Within r²SCAN, Y4NiSe3 (Cmmm) is found to have an elastic constant (C11) of 127 GPa, an elastic constant (C12) of 32.7 GPa, an elastic constant (C13) of 60.9 GPa, an elastic constant (C22) of 141 GPa, an elastic constant (C23) of 34.8 GPa and an elastic constant (C33) of 122 GPa.

Within r²SCAN, RhPt (C2/m) is found to have a colour CIELAB (L*) of 92, a colour CIELAB (a*) of 0.00, a colour CIELAB (b*) of 3 and a colour CIELAB (C*) of 3.

Within r²SCAN, Pd8Au2Al (C2/m) is found to have a mean Bader basin volume (Pd) of 15.8 Å³, a mean Bader basin volume (Au) of 17.2 Å³ and a mean Bader basin volume (Al) of 6.9 Å³.

La$_{2}$Co$_{3}$CuAs$_{4}$ (P-4m2) was studied in r²SCAN, where its electrons per atom (filled shells, La 5d) equals 2.3, its electrons per atom (filled shells, La 4f) equals 0.2, its band centre from the Fermi level (filled shells, La 4f) equals -1.85 eV, its electrons per atom (filled shells, Co 3d) equals 7.9, its band centre from the Fermi level (filled shells, Co 3d) equals -1.87 eV and its electrons per atom (filled shells, Cu 3d) equals 9.7.

Within r²SCAN+rVV10, C$_{15}$H$_{13}$NO$_{5}$S (P-1) is found to have a computed band gap of 1.6 eV.

TiTaNb$_{4}$ (C2/m) was studied in r²SCAN, where its elastic constant (C44) equals 27.2 GPa, its elastic constant (C55) equals 28.5 GPa, its elastic constant (C66) equals 12.2 GPa, its elastic constant (C15) equals 17.3 GPa, its elastic constant (C25) equals 3.6 GPa and its elastic constant (C35) equals -15.5 GPa.

Within r²SCAN, Sr$_{2}$PbGe$_{2}$ (Cmmm) is found to have an energy of formation of -0.6 eV/atom.

Within r²SCAN, Ta2VC3 (C2/m) is found to have an elastic constant (C11) of 584 GPa, an elastic constant (C12) of 153 GPa, an elastic constant (C13) of 166 GPa, an elastic constant (C22) of 566 GPa, an elastic constant (C23) of 155 GPa and an elastic constant (C33) of 567 GPa.

Pd6PtBi2 (C2/m) was studied in r²SCAN, where its interband ε2 (3 eV) equals 13 and its interband ε2 (5 eV) equals 7.1.

Within r²SCAN+rVV10, La4N2S3 (C2/m) is found to have an elastic constant (C46) of -11.6 GPa.

Li2Mg3MnO6 (C2/m) was studied in HSE06, where its sizes of the largest moments within atomic spheres (Mn) equals 2.70 μB.

Within r²SCAN, Sc$_{2}$GeS (R-3m) is found to have a mean Bader charge (Sc) of 1.63 e, a mean Bader charge (Ge) of -1.78 e and a mean Bader charge (S) of -1.48 e.

LiTlSrCl$_{4}$ (P2$_{1}$/m) was studied in r²SCAN+rVV10, where its hole mass (at 8° from c) equals 0.96 m_e, its hole mass (along b) equals 2.6 m_e and its hole mass (at 8° from the normal to the bc plane) equals 3.0 m_e.

C$_{8}$H$_{6}$Br$_{2}$CuN$_{2}$ (C2/m) was studied in r²SCAN+rVV10, where its elastic constant (C46) equals 3.8 GPa.

KSb(PO$_{4}$)$_{2}$ (R-3) was studied in r²SCAN, where its electrons per atom (filled shells, K 3p) equals 6.0, its band centre from the valence band top (filled shells, K 3p) equals -10.44 eV, its electrons per atom (filled shells, Sb 5s) equals 0.7, its band centre from the valence band top (filled shells, Sb 5s) equals -10.09 eV, its electrons per atom (filled shells, Sb 5p) equals 1.1 and its band centre from the valence band top (filled shells, Sb 5p) equals -6.86 eV.

Within r²SCAN, LaMgGeF (P4/nmm) is found to have a field gradient Vzz (F) of -0.031 ×10²¹ V/m² and a field gradient's asymmetry (F) of 0.00.

Within r²SCAN, Ba$_{2}$NiCuIn$_{6}$ (R-3m) is found to have a width of hyperbolic range of 0.00 eV and a mean interband ε2 from 800 to 2500 nm of 46.

MoCrRh$_{4}$ (Amm2) was studied in r²SCAN, where its mean Bader charge (Mo) equals 0.86 e, its mean Bader charge (Cr) equals 0.90 e and its mean Bader charge (Rh) equals -0.44 e.

AgIn$_{2}$SbO$_{6}$ (R3) was studied in HSE06, where its computed least direct gap equals 1.64 eV, its computed band gap with spin-orbit coupling equals 1.46 eV and its computed least direct gap with spin-orbit coupling equals 1.54 eV.

NbFe$_{2}$Pt$_{9}$ (P4/mmm) was studied in r²SCAN, where its volume equals 15 Å³/atom.

Within r²SCAN+rVV10, La$_{3}$Te$_{2}$S (C2/m) is found to have a plasma frequency of 2.69 eV, a rms Fermi velocity of 4.45 ×10⁵ m/s, a resistivity times mean free path of 32.0 ×10⁻¹⁶ Ω m², a lowest plasma frequency of 1.56 eV, a highest plasma frequency of 3.14 eV and a resistivity times mean free path along best axis of 24.3 ×10⁻¹⁶ Ω m².

Within r²SCAN, Sc$_{2}$Co$_{3}$Ru (R-3m) is found to have a width of hyperbolic range of 0.00 eV and a mean interband ε2 from 800 to 2500 nm of 46.

Y2Pd4AuGe3 (P-4m2) was studied in r²SCAN, where its width of hyperbolic range equals 0.00 eV and its mean interband ε2 from 800 to 2500 nm equals 36.

Within r²SCAN, La10Si17 (Imm2) is found to have a states at the Fermi level per eV per atom of its element (La 5d) of 0.44, a states at the Fermi level per eV per atom of its element (La 4f) of 0.075 and a states at the Fermi level per eV per atom of its element (Si 3p) of 0.17.